LDA (VWN) run on Ti-Ag-Co-Al compound TiAgCoAl in Pmmm, No. 47, on the lattice of TiRhCoAl finished: total magnetic moment per atom = 0.00 μ_B/atom
DFT-PBEsol run on Na2NiAlF7 (sodium nickel aluminum fluoride) in Imma, No. 74, +2.4% shear strain between [100] and [001] finished: total magnetic moment per atom = 0.18 μ_B/atom; vs measured: unstrained Na2NiAlF7 (Imma): saturation moment per atom = 0.0136 μB (spontaneous moment, extrapolated to 0 K, magnetisation)
DFT-PBE run on Ni-Fe compound Ni3Fe in C2/m, No. 12, +1% biaxial strain in the (001) plane, other dimensions held (remark: doubtful) finished: total magnetic moment per atom = 1.15 μ_B/atom; vs measured: unstrained Ni3Fe (Cu3Au type, Pm-3m): saturation moment per atom = 1.2 μB (ordered, approximate)
DFT-PBEsol run on Bi2RuFeO6 (bismuth ruthenium iron oxide) in R3, No. 146 finished: total magnetic moment per atom = 0.50 μ_B/atom
DFT-PBE run on Co-Cu compound CoCu4 in P-1, No. 2 finished: total magnetic moment per atom = 0.00 μ_B/atom
PBE+U run on K2FeNiF6 (potassium iron nickel fluoride) in Pbam, No. 55 finished: total magnetic moment per atom = 0.00 μ_B/atom
DFT-PBE run on Ir-Co compound IrCo2 in C2/c, No. 15 (remark: doubtful) finished: total magnetic moment per atom = 1.13 μ_B/atom
PBE+U run on BaMnSb2 (barium manganese antimonide) in I4/mmm, No. 139, at 1.5 GPa finished: total magnetic moment per atom = 0.00 μ_B/atom